Simulation summary

interstitial H in amorphous In2O3 (in cells of 150 atoms) by HSE06 (relaxed in HSE06) (remark: a learned potential made the glass; not checked against measurements; the RPA puts such levels lower in energy; some of its traps are shallow in r2SCAN, and may ionise in a larger cell) => standard deviation over sites of the transition level (+1/-1) 0.34 eV, standard deviation over sites of the transition level (+1/-1, after any downhill hop at each charge) 0.33 eV
an O vacancy in amorphous Ga-Sn oxide (Ga:Sn = 1:1) by HSE06 (relaxed in HSE06) (remark: a learned potential made the glass; not checked against measurements; the RPA puts such levels lower in energy; some of its traps are shallow in r2SCAN, and may ionise in a larger cell; at some sites another trap is over 1 eV lower) => standard deviation over sites of the transition level (+2/0) 0.56 eV, standard deviation over sites of the transition level (+2/0, after any downhill hop at each charge) 0.58 eV, standard deviation over sites of the transition level (+2/0, with both charges kept at one site) 0.47 eV